Compound  Space group  System  Method  Remark  Result
NiSr2O2Br2  I4/mmm  spins alternating (001) planes  rev-vdW-DF2  -  density of states within about 0.4 eV of the Fermi energy 0.460 states/eV per atom; highest spin magnetic moment among all atomic sites 0.354 μB; E − E(FM start) 5.75 meV per Ni atom
Cu4Y2As5  I4/mmm  -0.8% uniaxial strain along [110]  HISS  -  density of states within about 0.4 eV of the Fermi energy 0.232 states/eV per atom
Cd4Zn3S2Se5  R3m  -  r²SCAN  -  density of states within about 0.4 eV of the Fermi energy 0.193 states/eV per atom
PbSn4HgSe6  P2/m  +3% biaxial strain in the (010) plane  GGA-PBEsol  -  density of states within about 0.4 eV of the Fermi energy 0.257 states/eV per atom; ΔE vs. the undeformed cell 10.15 meV per atom; average in-plane stress (σxx + σyy)/2 (tensile > 0) 2.020 GPa
Sn4Cu2NbZr  Cm  -  BEEF-vdW  -  density of states within about 0.4 eV of the Fermi energy 0.343 states/eV per atom
Mo6BaKTe6  P-6  -  r²SCAN  -  density of states within about 0.4 eV of the Fermi energy 0.271 states/eV per atom
V3Pb4O10  I4/mmm  -  WC  -  density of states within about 0.4 eV of the Fermi energy 0.368 states/eV per atom; spin polarization ratio near the Fermi energy 64.84 %; highest spin magnetic moment among all atomic sites 0.958 μB
Sn3Pd  Cmce  +2% biaxial strain in the (100) plane  r²SCAN  -  density of states within about 0.4 eV of the Fermi energy 0.356 states/eV per atom; average in-plane stress (σxx + σyy)/2 (tensile > 0) 2.777 GPa
ordered Mo0.5W0.5Si2  P4/nmm  +2% biaxial strain in the (001) plane  TM  -  density of states within about 0.4 eV of the Fermi energy 0.110 states/eV per atom; ΔE vs. the undeformed cell 16.86 meV per atom; average in-plane stress (σxx + σyy)/2 (tensile > 0) 9.942 GPa
WHf3S4Se4  R3m  -  GGA-PBEsol  -  density of states within about 0.4 eV of the Fermi energy 0.364 states/eV per atom
BiCuTe  C2/c  on the lattice of AuBiTe  LDA  doubtful: it relaxed to a cell whose proportions differ from the given one's by over 8%  density of states within about 0.4 eV of the Fermi energy 0.416 states/eV per atom
Pt3Nb2S6Se4  P3m1  -  r²SCAN+D3(BJ)  -  density of states within about 0.4 eV of the Fermi energy 0.282 states/eV per atom
Pt2Ru5Si2Ge2  P3m1  at 10 GPa  SCAN  -  density of states within about 0.4 eV of the Fermi energy 0.677 states/eV per atom
Ir3Fe  Pm-3m  +0.8% uniaxial strain along [001]  GGA-PBEsol  -  density of states within about 0.4 eV of the Fermi energy 1.104 states/eV per atom; highest spin magnetic moment among all atomic sites 2.255 μB; magnetocrystalline anisotropy energy (MAE, easy axis positive) -1.437 meV per atom; Ku -17.15 MJ/m³; orbital moment m_orb of the most strongly magnetic element 0.111 μB; ΔE vs. the undeformed cell 0.916 meV per atom
Sc4AsTeSeS  P2/m  -  HSE06  -  density of states within about 0.4 eV of the Fermi energy 0.365 states/eV per atom
Mg3PdAu5Zn3  Imm2  +0.5% uniaxial strain along [100]  HSE06  -  density of states within about 0.4 eV of the Fermi energy 0.226 states/eV per atom; ΔE vs. the undeformed cell 0.210 meV per atom; uniaxial stress (+ tensile, − compressive) 0.490 GPa